First-principles data

Formula, System, Theory, Remark, Result
Ni(acac)2 adsorbed on Al-terminated Ni2Al3(10-11), acac: acetylacetonate, detailed balance with unit sticking on rev-vdW-DF2, this method missed its lab check on binding energies, log10 of the desorption rate constant in s⁻¹ at 200 °C -39.5; log10 of the desorption rate constant in s⁻¹ at 300 °C -29.3; log10 of the desorption rate constant in s⁻¹ at 400 °C -22.1
Ir(hfac)(CO)₂ on the Ir(100) surface, hfac: hexafluoroacetylacetonate, detailed balance with unit sticking on rev-vdW-DF2, this method missed its lab check on binding energies, log10 of the desorption rate constant in s⁻¹ at 200 °C -18.6; log10 of the desorption rate constant in s⁻¹ at 300 °C -12.1; log10 of the desorption rate constant in s⁻¹ at 400 °C -7.6
RuO₃/RuAl(110) with mixed Al/Ru termination, -, detailed balance with unit sticking on r2SCAN+rVV10//rev-vdW-DF2, "the same calculation in rev-vdW-DF2 missed its lab check on binding energies; some starts fell apart, so it may be short-lived; the slab's lower magnetic state isn't used", log10 of the desorption rate constant in s⁻¹ at 200 °C -44.1; log10 of the desorption rate constant in s⁻¹ at 300 °C -33.3; log10 of the desorption rate constant in s⁻¹ at 400 °C -25.8
AlH(N(CH₃)₂)2 on Al-terminated NiAl(100), -, detailed balance with unit sticking on RPBE//rev-vdW-DF2, the same calculation in rev-vdW-DF2 missed its lab check on binding energies, log10 of the desorption rate constant in s⁻¹ at 200 °C -0.1; log10 of the desorption rate constant in s⁻¹ at 300 °C 3.4; log10 of the desorption rate constant in s⁻¹ at 400 °C 5.8
SiClI₃/CoSi₂(110) with mixed Co/Si termination, -, detailed balance with unit sticking on optB88-vdW//rev-vdW-DF2, the same calculation in rev-vdW-DF2 missed its lab check on binding energies, log10 of the desorption rate constant in s⁻¹ at 200 °C 5.1; log10 of the desorption rate constant in s⁻¹ at 300 °C 7.2; log10 of the desorption rate constant in s⁻¹ at 400 °C 8.6
SiI₃CH₃/Ti₅Si₃(0001) with mixed Si/Ti termination, -, detailed balance with unit sticking on rev-vdW-DF2, "this method missed its lab check on binding energies; the program warned about an electronic state; some starts fell apart, so it may be short-lived", log10 of the desorption rate constant in s⁻¹ at 200 °C -1.2; log10 of the desorption rate constant in s⁻¹ at 300 °C 2.0; log10 of the desorption rate constant in s⁻¹ at 400 °C 4.2
AlCp adsorbed on Al-terminated D023-ZrAl3(110), -, detailed balance with unit sticking on RPBE//rev-vdW-DF2, the same calculation in rev-vdW-DF2 missed its lab check on binding energies, log10 of the desorption rate constant in s⁻¹ at 200 °C 4.3; log10 of the desorption rate constant in s⁻¹ at 300 °C 6.3; log10 of the desorption rate constant in s⁻¹ at 400 °C 7.7
Rh(acac)(cod) adsorbed on Rh(100), "acac: acetylacetonate, cod: 1,5-cyclooctadiene", detailed balance with unit sticking on rev-vdW-DF2, "this method missed its lab check on binding energies; some starts fell apart, so it may be short-lived", log10 of the desorption rate constant in s⁻¹ at 200 °C -15.6; log10 of the desorption rate constant in s⁻¹ at 300 °C -9.4; log10 of the desorption rate constant in s⁻¹ at 400 °C -5.1
atomic Br adsorbed on Sc/Si-terminated ScSi(010) (axes c < a < b), -, detailed balance with unit sticking on optB88-vdW//rev-vdW-DF2, the same calculation in rev-vdW-DF2 missed its lab check on binding energies, log10 of the desorption rate constant in s⁻¹ at 200 °C -32.7; log10 of the desorption rate constant in s⁻¹ at 300 °C -24.6; log10 of the desorption rate constant in s⁻¹ at 400 °C -18.9
Al(acac)(CH3)2 adsorbed on Al/Cu-terminated η2-CuAl(001) (axes b < c < a), acac: acetylacetonate, detailed balance with unit sticking on r2SCAN+rVV10//rev-vdW-DF2, the same calculation in rev-vdW-DF2 missed its lab check on binding energies, log10 of the desorption rate constant in s⁻¹ at 200 °C -4.7; log10 of the desorption rate constant in s⁻¹ at 300 °C -0.3; log10 of the desorption rate constant in s⁻¹ at 400 °C 2.7
HfCp2Cl2 adsorbed on Si-terminated HfSi(210) (axes b < c < a), -, detailed balance with unit sticking on optB88-vdW//rev-vdW-DF2, the same calculation in rev-vdW-DF2 missed its lab check on binding energies, log10 of the desorption rate constant in s⁻¹ at 200 °C -3.2; log10 of the desorption rate constant in s⁻¹ at 300 °C 0.4; log10 of the desorption rate constant in s⁻¹ at 400 °C 3.0
AlH2(hfac) adsorbed on Al/Cu-terminated θ-CuAl2(101), hfac: hexafluoroacetylacetonate, detailed balance with unit sticking on optB88-vdW//rev-vdW-DF2, the same calculation in rev-vdW-DF2 missed its lab check on binding energies, log10 of the desorption rate constant in s⁻¹ at 200 °C -3.5; log10 of the desorption rate constant in s⁻¹ at 300 °C 0.4; log10 of the desorption rate constant in s⁻¹ at 400 °C 3.2
PhMe adsorbed on Mo(110), -, detailed balance with unit sticking on rev-vdW-DF2, this method missed its lab check on binding energies, log10 of the desorption rate constant in s⁻¹ at 400 °C -1.2
CH₃C(CH₂)NCH₂ adsorbate on a Ni/Si-terminated NiSi(010) slab (bulk axes b < a < c), -, detailed balance with unit sticking on RPBE//rev-vdW-DF2, the same calculation in rev-vdW-DF2 missed its lab check on binding energies, log10 of the desorption rate constant in s⁻¹ at 200 °C -2.7; log10 of the desorption rate constant in s⁻¹ at 300 °C 1.1; log10 of the desorption rate constant in s⁻¹ at 400 °C 3.7
cyclo-CH₂CH₂CH₂CHCH adsorbed on Pt(111), -, detailed balance with unit sticking on r2SCAN+rVV10//rev-vdW-DF2, the same calculation in rev-vdW-DF2 missed its lab check on binding energies, log10 of the desorption rate constant in s⁻¹ at 200 °C -3.0; log10 of the desorption rate constant in s⁻¹ at 300 °C 0.7; log10 of the desorption rate constant in s⁻¹ at 400 °C 3.2
Ru(C2H5)Cp(CO)2 adsorbed on Ru(10-11), -, detailed balance with unit sticking on optB88-vdW//rev-vdW-DF2, "the same calculation in rev-vdW-DF2 missed its lab check on binding energies; some starts fell apart, so it may be short-lived", log10 of the desorption rate constant in s⁻¹ at 200 °C -15.4; log10 of the desorption rate constant in s⁻¹ at 300 °C -9.2; log10 of the desorption rate constant in s⁻¹ at 400 °C -4.9
cyclo[CH₂CH₂CH₂CH₂CH₂] adsorbed on the mixed Mo/Si termination of tetragonal-phase MoSi₂(110), -, detailed balance with unit sticking on r2SCAN+rVV10//rev-vdW-DF2, the same calculation in rev-vdW-DF2 missed its lab check on binding energies, log10 of the desorption rate constant in s⁻¹ at 200 °C 9.4; log10 of the desorption rate constant in s⁻¹ at 300 °C 10.5; log10 of the desorption rate constant in s⁻¹ at 400 °C 11.3
Al(Me-amd)Cl₂ adsorption on the Al/Rh-terminated (110) surface of RhAl, "Me-amd: N,N'-dimethylacetamidinate", detailed balance with unit sticking on rev-vdW-DF2, this method missed its lab check on binding energies, log10 of the desorption rate constant in s⁻¹ at 200 °C 1.6